Simulation summary

A surface O atom (bonded to 2 Al, and to Hf of the adsorbate; level with the adsorbate-free surface's top heavy atom; one of 3 alike) beside the adsorbed product of the step O-H* + (O)2Hf(NEtMe)2* → (O)3Hf(NEtMe)* + HNEtMe (earlier: Hf(NEtMe)4 binds at O-H and loses NEtMe as HNEtMe, then the grafted group loses NEtMe as HNEtMe to another O-H) on hydroxylated α-Al2O3(0001), with 15.3 bridging OH per nm² (coverage 0.73 per nm²) was studied in r2SCAN+rVV10 (remark: the product may have lower forms), where its shortest bond length O-Al equals 1.80 Å, its longest bond length O-Al equals 1.92 Å and its bond length O-Hf (to the adsorbate) equals 1.93 Å.